2H-molybdenum(IV) selenide, Al(i) by DD-RSH-CAM => d_min(Al–Se), q = +3 2.51 Å
2H-tungsten(IV) selenide [P63/mmc], Al(W) by DD-RSH-CAM => d_min(Al–Se), q = 0 2.52 Å, Al dopant offset from the lattice site at q = 0 0.06 Å, d_min(Al–Se), q = -2 2.49 Å, Al dopant offset from the lattice site at q = -2 0.05 Å
gamma-indium(II) selenide [R3m], Al(i) by HSE06 (remark: the guest may have taken a host atom's site) => d_min(Al–Se), q = +1 2.41 Å
cristobalite-like germanium(IV) selenide [I-42d], Al(i) by DD-RSH-CAM (remark: this charge state isn't settled) => d_min(Al–Se), q = -3 2.30 Å
diarsenic triselenide (As2Se3) [C2/m], Al(i) by DD-RSH-CAM (remark: this charge state isn't settled) => d_min(Al–Se), q = +3 2.54 Å, d_min(Al–Se), q = +1 2.38 Å
wurtzite CdSe [P63mc], interstitial Al by HSE06 (remark: the guest may have taken a host atom's site; this charge state isn't settled) => d_min(Al–Se), q = +3 2.39 Å, d_min(Al–Se), q = +1 2.42 Å